First-principles data

According to OFR2, Mg3Hg3Se2S4 (#8) (remark: doubtful: it includes the strain energy of another functional's geometry) has an E_form of -0.80 eV/atom.

According to r2SCAN, KNa5O2S (Cm) has an incompressibility of 27 GPa.

According to PBEsol, NbPtNi4 (#216) has a DOS within ~0.2 eV of E_F of 0.780 states/eV per atom, a polycrystalline shear modulus in the Voigt-Reuss-Hill approximation of 123.7 GPa, an E_Hill of 319.8 GPa, a c11 of 409.3 GPa, a c12 of 181.1 GPa and a c44 of 130.5 GPa.

At the r2SCAN level, ScAlN2 (P4/mmm) (+1.2% biaxial strain in the (001) plane) shows a mean atomic volume of 10.2 A^3/atom.

At the rVV10 level, ordered In0.5Ga0.5Se0.5Te0.5 (#156) (biaxially strained by -1.5% in the (0001) plane) shows a mean atomic volume of 30.7 A^3/atom.

At the PBEsol level, AgLaCoAl2 (#123) shows an E_form of -0.22 eV/atom.

At the PET-MAD-S 1.6 (machine-learned potential) level, Zr2AgIn (P4/mmm) shows an E_form of -0.19 eV/atom.

At the vdW-DF3-opt2 level, In2PbCl6 (#146) shows an E_form of -1.23 eV/atom.